Calculated properties

compound; case; method; remark; harmonic wavenumber (intensity-weighted mean) [cm-1]; anharmonic wavenumber (Morse estimate) [cm-1]; harmonic wavenumber with D in place of H [cm-1]
Si0.5Ge0.5(100), with OH on each dimer's Si and H on its Ge, on alternate sides of the row; band of the O-H stretch of OH bonded to Si (4 modes per cell), 1.2 nm² cell; r2SCAN+rVV10; one random arrangement of the alloy; 3801; 3612; 2767